In₄Ba₃Ge₄ in Immm by r2SCAN -> unscreened Drude ħω_p 3.41 eV, minimum Drude plasma frequency over polarization directions 2.99 eV, energy of the lowest-lying plasmon 10.82 eV, −ε′/ε″ (633 nm) 0.11, solar absorptance of an opaque sample 41 %, T_lum (film thickness 10 nm) 21 %
GaHfScGe₃ in Amm2 by r2SCAN -> 400–700 nm absorption cross section per volume of a sphere in water in the small-particle limit 12 μm²/μm³, 700–1350 nm absorption cross section per volume of a sphere in water in the small-particle limit 5.3 μm²/μm³
AgLiKCl₃ in P2₁/m by r2SCAN+rVV10 -> energy separation between the two highest valence bands 0.00 eV
Co₅Fe₃ in Cmmm by r2SCAN -> reflectance (λ = 450 nm) 50 %, reflectance (λ = 550 nm) 52 %, reflectance (λ = 633 nm) 52 %, reflectance (λ = 650 nm) 52 %
Ca₅Ge₃ in I4/mcm by r2SCAN -> 400–700 nm absorption cross section per volume of a sphere in water in the small-particle limit 12 μm²/μm³, 700–1350 nm absorption cross section per volume of a sphere in water in the small-particle limit 2.8 μm²/μm³
Zn₂NiSr in R3m by r2SCAN -> cell volume per atom 20.9 A^3/atom
Zn₄PtPd₃ in Pmmm by r2SCAN -> formation enthalpy -0.60 eV atom⁻¹
InY₆Ge₂Te₃ in C2/m by r2SCAN+rVV10 -> perceptual lightness L* 65, redness (a*) 2, CIE b* 0.00, CIELAB chroma 2